First-principles data

Formula  Functional  V-Br internuclear separation (center-ligand) [Å]  IAO atomic charge at the V center [e]  q_Bader(V), central atom [e]
gaseous VBr2  PBE0-D3(BJ)  2.338  1.00  1.27